{"formula": "CaFePH (102) surface", "sg": "P4/nmm", "xc": "RPBE", "remark": "on (102), next to Ca, Fe and P", "Ea(N2(g) dissociative adsorption, RPBE) [eV]": 2.14, "RPBE energy barrier for N2 dissociation from the molecularly adsorbed state [eV]": 2.52, "transition-state energy ETS for dissociative adsorption of N2 with the RPBE functional [eV]": 2.14, "final-state energy EFS for N2 dissociation (adjacent fragments, RPBE) [eV]": 1.28}
{"formula": "FePd4 (121) surface", "sg": "I4/m", "xc": "RPBE", "remark": "on (121), next to Fe and Pd", "Ea(N2(g) dissociative adsorption, RPBE) [eV]": 2.72, "final-state energy EFS for N2 dissociation (adjacent fragments, RPBE) [eV]": 1.60, "transition-state energy ETS for dissociative adsorption of N2 with the RPBE functional [eV]": 2.72}